sublimation Ga3(C6H14Sb)3(Me)6(s) → Ga3(C6H14Sb)3(Me)6(g) (C6H14Sb has SMILES C[CH](C)[Sb-][CH](C)C), molecular crystal in the P21/c structure, primitive cell of 4 formula units; rev-vdW-DF2 (remark: this method missed its lab check on differences between like compounds; this functional's sublimation energies depend on the pseudopotentials); sublimation energy at 0 K without ZPE: 160.0 kJ/mol; ΔH_sub(298 K) estimated as ΔE_static − 2RT: 155.1 kJ/mol; cohesive energy of the crystal relative to unrelaxed molecules: 168.2 kJ/mol; negative of the intramolecular strain energy in the crystal: -8.2 kJ/mol
solid Ru(C10H14)(acac)2 (C10H14 has SMILES CC1=CCC2C=CCC1C2), molecular crystal in the P21/c structure, primitive cell of 4 formula units; r2SCAN-D4//rev-vdW-DF2 (remark: the same calculation in rev-vdW-DF2 missed its lab check on differences between like compounds); sublimation energy at 0 K without ZPE: 119.0 kJ/mol; ΔH_sub(298 K) estimated as ΔE_static − 2RT: 114.0 kJ/mol; dispersion component (D4) of the static energy of sublimation: 83.5 kJ/mol